Computed values

At the HSE06 hybrid DFT level, a La atom occupying a Hf lattice site adjacent to a Si atom occupying a Hf lattice site (La$_{Hf}$–Si$_{Hf}$) in baddeleyite-type HfO$_2$ (charge 0, spin 1/2, about C1 symmetry, nucleus: Hf with 7 O at 2.01 to 2.27 Å, 2.14 Å from the atom with the most spin) (remark: a lower, rearranged state exists; the isotropic part lacks core polarization) shows a ¹⁷⁷Hf principal hyperfine coupling constant (smallest in magnitude) of -19.0 MHz, an intermediate-magnitude principal value of the ¹⁷⁷Hf hyperfine tensor of -20.7 MHz and a ¹⁷⁷Hf principal hyperfine coupling constant (largest in magnitude) of -22.2 MHz.